Compound  Space group  Theory  Self-consistent r2SCAN anisotropy field [T]  Self-consistent magnetic hardness factor κ at the r2SCAN level  Self-consistent r2SCAN energy-product limit [kJ/m³]  Magnetisation μ_0M computed with the r²SCAN functional [T]
CoFeSi  P-62m  r²SCAN  2.6  1.12  221  1.05